Simulation summary

## HfK2P2 (Ibam)
r2SCAN+rVV10 results
crystallographic density Dx: 3.42 g/cc
E_hull (compound itself excluded from the hull): 19 meV atom⁻¹
cohesive energy per atom: 3.96 eV per atom

## HgSrS2 (Pnnm)
r2SCAN results
crystallographic density Dx: 5.18 g/cc
E_hull (compound itself excluded from the hull): -15 meV atom⁻¹

## WB2Se2S2 (P3m1)
rev-vdW-DF2 results
crystallographic density Dx: 6.08 g/cc

## Sn2BaS2 (P-3m1)
r2SCAN+rVV10 results
crystallographic density Dx: 4.24 g/cc
E_hull (compound itself excluded from the hull): 97 meV atom⁻¹
cohesive energy per atom: 4.19 eV per atom
D(EF): 0.02 per eV per atom

## PtGeO4 (P2/m)
r2SCAN results
crystallographic density Dx: 9.08 g/cc
E_hull (compound itself excluded from the hull): 41 meV atom⁻¹
cohesive energy per atom: 4.67 eV per atom

## NbLiK2O4 (I-4)
r2SCAN results
crystallographic density Dx: 3.10 g/cc
E_hull (compound itself excluded from the hull): 26 meV atom⁻¹
cohesive energy per atom: 5.08 eV per atom

## LiSrH2I (Cmcm)
r2SCAN results
crystallographic density Dx: 3.70 g/cc
E_hull (compound itself excluded from the hull): 44 meV atom⁻¹
cohesive energy per atom: 2.82 eV per atom

## NbCsSe3 (Cmc21)
r2SCAN+rVV10 results
crystallographic density Dx: 5.08 g/cc